First-principles data

Q: What does r²SCAN+rVV10 give for Cs2NaTaSe4 [Fddd]?
A: The nearest-neighbour Ta–Se distance is 2.40 angstrom, the nearest-neighbour Na–Se distance is 2.83 angstrom and the nearest-neighbour Cs–Se distance is 3.66 angstrom.

Task: estimate the r2SCAN result for Zr5Co6Zn [Immm].
Answer: number of electrons in occupied 4d states per Zr atom 3.2, occupied Zr 4d band center relative to the Fermi level -2.46 eV, number of electrons in occupied 3d states per Co atom 7.8, occupied Co 3d band center relative to the Fermi level -2.20 eV, number of electrons in occupied 3d states per Zn atom 10 and occupied Zn 3d band center relative to the Fermi level -6.98 eV

Task: estimate the r²SCAN+U result for RbNa7Co2O6 [C2/m].
Answer: bulk elastic modulus 51 GPa

Task: estimate the r²SCAN + spin-orbit coupling result for orthorhombic PbO [Aem2, orthorhombic].
Answer: spin splitting ΔE$_{VB}$ 0.00 meV and spin-orbit-induced spin splitting in the conduction band 170 meV

Task: estimate the r²SCAN+U result for monoclinic V$_2$Co$_2$MgO$_8$ [Pm, monoclinic].
Answer: ⟨V$_{Bader}$⟩(Mg) 5.2 Å³, ⟨V$_{Bader}$⟩(Co) 9.2 Å³, ⟨V$_{Bader}$⟩(V) 7.5 Å³ and ⟨V$_{Bader}$⟩(O) 14.3 Å³

Task: estimate the r²SCAN+rVV10 result for triclinic C$_9$H$_7$FO$_4$ [P-1, triclinic].
Answer: nearest-neighbour H–O distance 1.01 angstrom, nearest-neighbour C–H distance 1.08 angstrom, nearest-neighbour C–O distance 1.21 angstrom, nearest-neighbour C–F distance 1.34 angstrom and distance between nearest carbon atoms 1.38 angstrom

Q: What does HSE06 give for TlAgNpCl6 [P-31c]?
A: The calculated bandgap is 2.58 eV.

Q: What does r2SCAN give for SrCe(AsO4)2 [I-4]?
A: The V/N is 12.7 Å³/atom.

Q: What does r²SCAN+rVV10 give for triclinic Bi$_7$La$_2$O$_{14}$ [P1, triclinic]?
A: The bulk elastic modulus is 43 GPa.

Task: estimate the r2SCAN result for ScAu [P21/m].
Answer: real permittivity ε′ at 633 nm -7.9 and ε$_2$ at 633 nm 14

Task: estimate the r2SCAN result for hexagonal Pt$_3$B [P6$_3$22, hexagonal].
Answer: spectral width of the hyperbolic regime 0.00 eV and mean interband ε″ (800–2500 nm) 47

Q: What does r2SCAN give for CuTaNbTe4 [Pm]?
A: The real permittivity ε′ at 633 nm is 9.7 and the ε$_2$ at 633 nm is 7.1.

Task: estimate the r²SCAN shifted to the HSE06 gap result for tetragonal Ca$_3$Rb$_4$H$_{10}$ [I4/mmm, tetragonal].
Answer: ordinary index n$_o$ at 589 nm (E ⊥ c) 1.71 and c-axis refractive index at 589 nm 1.70

Q: What does r2SCAN give for orthorhombic Al$_2$Ca$_3$Ge$_2$ [Immm, orthorhombic]?
A: The real permittivity ε′ at 633 nm is 14 and the ε$_2$ at 633 nm is 16.

Task: estimate the r²SCAN+rVV10 result for C28H26Cl6N4Pt [P-1].
Answer: number of electrons in occupied 2p states per N atom 3.6, DOS-weighted average of E − E$_{VBM}$ over occupied N 2p states -5.11 eV, number of electrons in occupied 1s states per H atom 0.7, DOS-weighted average of E − E$_{VBM}$ over occupied H 1s states -5.31 eV, number of electrons in occupied 5d states per Pt atom 8.0 and DOS-weighted average of E − E$_{VBM}$ over occupied Pt 5d states -3.24 eV

Q: What does r2SCAN give for tetragonal Pt$_2$EuH$_6$ [P4/mmm, tetragonal]?
A: The nearest-neighbour Pt–H distance is 1.71 angstrom and the nearest-neighbour Eu–H distance is 2.59 angstrom.